First-principles data

We ran ωB97X-D3(BJ) on the MoOF<sub>4</sub> + HOSiH<sub>2</sub>OSiH<sub>2</sub>OH → MoO(OSiH<sub>2</sub>OSiH<sub>2</sub>OH)F<sub>3</sub> + HF transition state (gas phase) (singlet path; path: proton relay through the neighboring OH; second reactant: a molecular model of a pair of neighbouring silanols; surface modeled: silica) and found that its magnitude of ν<sub>imag</sub> is 666 cm⁻¹ and its sum of Hirshfeld charges on the atoms of the first reactant is -0.15 e.

When an O atom (bonded to 2 In and 2 Ga; 3.55 Å from the defect) at an O vacancy (charge 0; the missing O was bonded to 1 In and 2 Ga; nearest metals Ga at 1.4 Å, Ga at 2.0 Å, In at 2.1 Å, Ga at 3.4 Å and Ga at 3.4 Å) in a-In-Ga-O (cation ratio In:Ga = 1:2) is calculated with r²SCAN (remark: not checked against measurements; a learned potential made the glass; with the core hole its sign may differ), the initial-state contribution to the O 1s binding energy shift from the average over O atoms in the defect-free film is 0.28 eV and the O 1s binding energy shift in the initial-state approximation, relative to the same atom without the defect is -0.12 eV.

When Hf(OEt)4 adsorbed on α-cristobalite SiO2(101) with 4.9 single silanols per nm² (adsorbed without dissociation, 0.61/nm²) is calculated with RPBE-D3//r2SCAN+rVV10 (remark: the same calculation in r2SCAN+rVV10 missed its lab check; counts from the monomer, though the vapour can be largely dimers; at best metastable, as a reacted form is lower in r2SCAN+rVV10), the adsorption energy E<sub>ads</sub> (negative = exothermic) is -1.24 eV.

We ran HSE06 (partly with r2SCAN force constants) + T-matrix and Boltzmann transport on a sulfur dopant on a nitrogen site (S<sub>N</sub>) in β-trisilicon tetranitride (P6<sub>3</sub>/m, No. 176) (N 2c site on the threefold axis, +1 charge state, free-carrier scattering neglected, directionally averaged) (remark: the same calculation in r2SCAN missed its lab check on dopants that give free carriers; the defect's scattering is probably a little low; this method makes the pure crystal's conductivity far too high) and found that its lattice heat conductivity for 1 × 10¹⁷ defects per cubic centimetre at 300 K is 204 W/mK, its κ<sub>lat</sub>(300 K) at a defect concentration of 1×10¹⁸ cm⁻³ is 202 W/mK, its lattice thermal conductivity κ<sub>l</sub> (300 K, 1e19 defects/cm³) is 184 W/mK, its lattice thermal conductivity at 300 K for a defect concentration of 1 × 10²⁰ cm⁻³ is 123 W/mK and its lattice thermal conductivity at 300 K for a defect concentration of 1 × 10²¹ cm⁻³ is 57.0 W/mK.

When the reactant complex of the gas-phase reaction Al(CH3CH(CH3)O)(CH3)2 + HOSiH2OSiH2OH → Al(OSiH2OSiH2OH)(CH3)2 + CH3CH(CH3)OH (singlet; path: proton relay through the neighboring OH; second reactant: a molecular model of a pair of neighbouring silanols; surface modeled: silica) is calculated with PBE0-D3(BJ)//ωB97X-D3(BJ) (remark: not checked against measurements), the ΔH(298 K) relative to separated reactants is -114.2 kJ/mol.

When a W atom (bonded to 6 F, and to O of the surface) of intact adsorbed WF6 on bare, unpassivated (-111) surface of the monoclinic polymorph of HfO<sub>2</sub> (surface coverage 0.76 nm⁻²) is calculated with r2SCAN+rVV10 (remark: at best metastable, as a reacted form is lower), the minimum W–F bond length is 1.85 Å, the max. W-F bond distance is 2.14 Å, the d(W–O_surf) is 1.83 Å and the z coordinate relative to the highest non-hydrogen atom of the slab without adsorbate is 1.7 Å.

We ran r2SCAN+rVV10 on an isolated W adatom on one pseudomorphic W layer grown on Mo(110) (remark: this method missed its lab check on metal adatoms; the added element's arrangement is assumed) and found that its E<sub>ad</sub>, free-atom reference (negative for exothermic adsorption) is -6.936 eV.

When a nitrogen dopant on an oxygen site (N<sub>O</sub>) in rutile tin(IV) oxide (charge +2, spin 1/2, about C1 symmetry, nucleus: Sn with 6 O at 2.01 to 2.20 Å, 2.93 Å from the atom with the most spin) is calculated with HSE06 (remark: this charge is never the stable one; the isotropic part lacks core polarization), the ¹¹⁹Sn isotropic hyperfine parameter is -191 MHz and the ¹¹⁹Sn dipolar hyperfine coupling T (A∥ = a<sub>iso</sub> + 2T) is -17.6 MHz.

When the reaction acac* → CH<sub>3</sub>C(O)CHC(CH<sub>2</sub>)O* + H* on Al/Sc-terminated Al<sub>3</sub>Sc(111) (acac: acetylacetonate) is calculated with rev-vdW-DF2, the transition-state C–H bond length for the bond being broken is 1.53 Å, the absolute value of the transition-state imaginary frequency, frozen slab is 1138 cm⁻¹, the q<sub>ads</sub>(TS), net Bader charge is -2.15 e and the ZPVE correction to the forward barrier height is -0.18 eV.

We ran RPBE on rescaled r2SCAN geometries on a free-standing 1.09 nm diameter [2-1-10] nanowire of WC (P-6m2) (26 atoms per repeat, as W13C13, 300 K, current along the wire) (remark: not checked against measurements; functionals differ widely on its moments; its moments gain little, and may vanish with more k-points; another spin state competes) and found that its conductance in the ballistic limit is 7.65 G₀, its Sharvin conductance per unit cross section G<sub>Sh</sub>/A is 0.628 ×10¹⁵ S/m², its bulk-normalized ballistic conductance per area is 2.28, its CRTA conductivity divided by the bulk value at identical τ is 1.93 and its percentage of ballistic conductance carried by majority-spin electrons is 51 %.

When wurtzite AlN alloyed with Mg and Si at 16.7% and 16.7% of the cation sites, respectively ((0001) film, in-plane biaxial strain +1%, a single quasi-random Al<sub>32</sub>Mg<sub>8</sub>Si<sub>8</sub>N<sub>48</sub> configuration) is calculated with PBEsol (remark: the same calculation in HSE06 missed its lab check), the calculated electronic band gap (counting any defect levels) is 2.8 eV.

When the dissociative attachment process e + TaHF<sub>3</sub> → H + TaF<sub>3</sub>⁻ in the gas phase is calculated with ωB97M-V//ωB97X-D3(BJ) (remark: not checked against measurements), the minimum energy thermochemically required for the reaction at 0 K is 1.87 eV.